Formula & Space group & System & Theory & Electron affinity [eV] \\
\hline
GaAl4N2P3 & I-4m2 & (100) surface, 5.4 Å film & HISS & 4.66 \\
BiSF & P63mc & (11-20)-oriented surface, slab thickness = 8.1 Å & HISS & 3.27 \\
Na2CdSiSe4 & I-42m & (100)-oriented surface, slab thickness = 11.2 Å & PBEsol & 3.77 \\
BaV2CoO8 & P-3 & (10-10)-oriented surface, slab thickness = 13.4 Å & r2SCAN & 6.70 \\
MgZn2SSe2 & P3m1 & (11-20) surface, 4.0 Å film & r2SCAN & 3.10 \\
InGa3N2As2 & R3m & (11-20) surface, 7.2 Å film & LDA & 4.58 \\
AgH3NBr & P21/m & (010)-oriented surface, slab thickness = 5.9 Å & rev-vdW-DF2 & 2.82 \\
CsInBr3 & P-1 & (010)-oriented surface, slab thickness = 15.0 Å & MS1 & 2.80 \\